We ran DLPNO-CCSD(T)/CBS//B3LYP-D4 plus ωB97M-V/SMD solvation with no outer waters on the reaction [Ir(H2O)6]³⁺ + C2H3O2⁻ ⇌ [Ir(C2H3O2)(H2O)5]²⁺ + H2O in aqueous solution (ligand, in any protonation state: acetate) (remark: the same calculation in ωB97M-V/SMD missed its lab check; the method's mean absolute error on like measurements is 9.5 log units) and found that its binding constant expressed as log10 K at 25 °C is 18.2.
We ran ωB97M-V/SMD//B3LYP-D4 with 12 explicit outer waters on the aqueous equilibrium [Ba(H2O)9]²⁺ + C6H5O7³⁻ ⇌ [Ba(C6H5O7)(H2O)5]⁻ + 4 H2O (ligand, in any protonation state: citrate) (remark: this method missed its lab check; the method's mean absolute error on like measurements is 2.5 log units) and found that its binding constant expressed as log10 K at 25 °C is 5.0 and its standard free energy of reaction (ΔG°_r, 25 °C) is -28.4 kJ/mol.
When the displacement of 2 H2O from [Fe(C5H7O2)(H2O)4]²⁺(aq) by C5H7O2⁻(aq) to form [Fe(C5H7O2)2(H2O)2]⁺(aq) (ligand, in any protonation state: acetylacetonate) is calculated with PBE0-D3(BJ)/SMD//B3LYP-D4 with no outer waters (remark: the same calculation in ωB97M-V/SMD missed its lab check; the method's mean absolute error on like measurements is 10.0 log units), the binding constant expressed as log10 K at 25 °C is 21.8.
We ran PBE0-D3(BJ)/SMD//B3LYP-D4 with no outer waters on the conversion of aqueous [Ga(H2PO4)2(H2O)4]⁺ and H2PO4⁻ into dissolved [Ga(H2PO4)3(H2O)3] plus H2O (ligand, in any protonation state: phosphate) (remark: the same calculation in ωB97M-V/SMD missed its lab check; the method's mean absolute error on like measurements is 10.0 log units; a structure keeps a stray imaginary mode) and found that its binding constant expressed as log10 K at 25 °C is 10.1.
We ran ωB97M-V/SMD//B3LYP-D4 with 12 explicit outer waters on the aqueous complexation of the [Fe(C2H4NO2)2(H2O)2]⁺ cation by the C2H4NO2⁻ anion to produce [Fe(C2H4NO2)3] + 2 H2O (ligand, in any protonation state: glycinate) (remark: this method missed its lab check; the method's mean absolute error on like measurements is 2.5 log units) and found that its binding constant expressed as log10 K at 25 °C is 5.6 and its standard free energy of reaction (ΔG°_r, 25 °C) is -32.2 kJ/mol.
We ran r²SCAN-D4/SMD//B3LYP-D4 with 12 explicit outer waters on the solution equilibrium [Ga(C2H8N2)2(H2O)2]^3+ + C2H8N2 <=> [Ga(C2H8N2)3]^3+ + 2 H2O with water as the solvent (ligand, in any protonation state: ethylenediamine) (remark: the same calculation in ωB97M-V/SMD missed its lab check; the method's mean absolute error on like measurements is 2.9 log units; a structure keeps a stray imaginary mode) and found that its binding constant expressed as log10 K at 25 °C is 6.4.
We ran ωB97M-V/SMD//B3LYP-D4 with no outer waters on the aqueous equilibrium [Ir(H2O)6]³⁺ + C6H5N3 ⇌ [Ir(C6H5N3)(H2O)5]³⁺ + H2O (ligand, in any protonation state: benzotriazole) (remark: this method missed its lab check; the method's mean absolute error on like measurements is 9.3 log units) and found that its binding constant expressed as log10 K at 25 °C is 9.4 and its standard free energy of reaction (ΔG°_r, 25 °C) is -53.7 kJ/mol.
When the aqueous 1:1 reaction of [Ir(H2O)6]³⁺ with the SO4²⁻ anion yielding [Ir(SO4)(H2O)5]⁺ plus H2O (ligand, in any protonation state: sulfate) is calculated with r²SCAN-D4/SMD//B3LYP-D4 with no outer waters (remark: the same calculation in ωB97M-V/SMD missed its lab check; the method's mean absolute error on like measurements is 10.1 log units), the binding constant expressed as log10 K at 25 °C is 21.7.
When the aqueous equilibrium [Pb(SO4)(H2O)3] + SO4²⁻ + H2O ⇌ [Pb(SO4)2(H2O)4]²⁻ (ligand, in any protonation state: sulfate) is calculated with PBE0-D3(BJ)/SMD//B3LYP-D4 with 12 explicit outer waters (remark: the same calculation in ωB97M-V/SMD missed its lab check; the method's mean absolute error on like measurements is 3.3 log units), the binding constant expressed as log10 K at 25 °C is 2.7.
When the conversion of aqueous [Sn(C2H3O2)(H2O)3]⁺ and C2H3O2⁻ into dissolved [Sn(C2H3O2)2(H2O)2] plus H2O (ligand, in any protonation state: acetate) is calculated with r²SCAN-D4/SMD//B3LYP-D4 with 12 explicit outer waters (remark: the same calculation in ωB97M-V/SMD missed its lab check; the method's mean absolute error on like measurements is 2.9 log units), the binding constant expressed as log10 K at 25 °C is 1.9.
When the binding of I⁻ to [Mn(H2O)6]²⁺ in aqueous solution to form [MnI(H2O)5]⁺ and H2O is calculated with r²SCAN-D4/SMD//B3LYP-D4 with no outer waters (remark: the same calculation in ωB97M-V/SMD missed its lab check; the method's mean absolute error on like measurements is 10.1 log units), the binding constant expressed as log10 K at 25 °C is 4.1.
When the aqueous ligand exchange [Mo(H2O)6]³⁺ + C6H4O2²⁻ → [Mo(C6H4O2)(H2O)4]⁺ + 2 H2O (ligand, in any protonation state: catecholate) is calculated with LC-ωPBE-D3(BJ)/SMD//B3LYP-D4 with no outer waters (remark: the same calculation in ωB97M-V/SMD missed its lab check; the method's mean absolute error on like measurements is 10.4 log units; a structure keeps a stray imaginary mode), the binding constant expressed as log10 K at 25 °C is 41.6.
We ran ωB97M-V/C-PCM//B3LYP-D4 with no outer waters on the aqueous complexation reaction [Sn(H2O)5]2+ + NH3 = [Sn(NH3)(H2O)4]2+ + H2O (remark: the same calculation in ωB97M-V/SMD missed its lab check) and found that its binding constant expressed as log10 K at 25 °C is 7.1.
We ran ωB97M-V/C-PCM//B3LYP-D4 with no outer waters on the aqueous complexation of the [Ga(C2H4NO2)2(H2O)2]⁺ cation by the C2H4NO2⁻ anion to produce [Ga(C2H4NO2)3] + 2 H2O (ligand, in any protonation state: glycinate) (remark: the same calculation in ωB97M-V/SMD missed its lab check) and found that its binding constant expressed as log10 K at 25 °C is 22.2.
We ran ωB97M-V/SMD//B3LYP-D4 with 12 explicit outer waters on the aqueous ligand exchange [Ti(H2O)6]³⁺ + C6H4O2²⁻ → [Ti(C6H4O2)(H2O)4]⁺ + 2 H2O (ligand, in any protonation state: catecholate) (remark: this method missed its lab check; the method's mean absolute error on like measurements is 2.5 log units) and found that its binding constant expressed as log10 K at 25 °C is 22.3 and its standard free energy of reaction (ΔG°_r, 25 °C) is -127.4 kJ/mol.
We ran PBE0-D3(BJ)/SMD//B3LYP-D4 with no outer waters on the aqueous ligand exchange [Fe(H2O)6]³⁺ + C4H2O4²⁻ → [Fe(C4H2O4)(H2O)4]⁺ + 2 H2O (ligand, in any protonation state: maleate) (remark: the same calculation in ωB97M-V/SMD missed its lab check; the method's mean absolute error on like measurements is 10.0 log units) and found that its binding constant expressed as log10 K at 25 °C is 25.6.